Calculated properties

compound, space group, case, functional, remark, result
baddeleyite (zirconium dioxide), -, "substitutional C on the O site complexed with substitutional Ca on the Zr site, charge -1, spin 1/2, on the O site with 3 Zr at a mean 2.09 Å, about C1 symmetry, nucleus: O with 3 Zr at 2.04 to 2.16 Å, 2.74 Å from the atom with the most spin", r2SCAN on HSE06 geometries, -, net unpaired spin inside the atomic Voronoi polyhedron 0.031 electrons
diamond cubic Si, Fd-3m, "Au on Si's site next to interstitial vanadium (V, which isn't a vacancy), charge +1, spin 1/2, about C2v symmetry, nucleus: Si with 3 Si at 2.33 to 2.36 Å and 1 Au at 2.40 Å, 4.65 Å from the atom with the most spin, mean of 2 alike", PBEsol on HSE06 geometries, the ground state is unsure; may be spin-contaminated, net unpaired spin inside the atomic Voronoi polyhedron -0.085 electrons
baddeleyite-type hafnia, -, "substitutional N on the O site complexed with substitutional Sn on the Hf site, charge +2, spin 1/2, on the O site with 3 Hf at a mean 2.08 Å, about C1 symmetry, nucleus: Hf with 7 O at 2.05 to 2.26 Å, 3.06 Å from the atom with the most spin", hybrid DFT (HSE06), -, net unpaired spin inside the atomic Voronoi polyhedron 0.005 electrons; p-orbital spin population in the atom's PAW sphere 0.001 electrons; d-projected spin magnetization within the atom's PAW sphere 0.004 electrons
Si2N2O, Cmc21, "Bi on Si's site, charge 0, spin 1/2, about C1 symmetry, nucleus: Si with 1 O at 1.61 Å and 3 N at 1.68 to 1.75 Å, 4.83 Å from the atom with the most spin", PBEsol on HSE06 geometries, -, net unpaired spin inside the atomic Voronoi polyhedron 0.009 electrons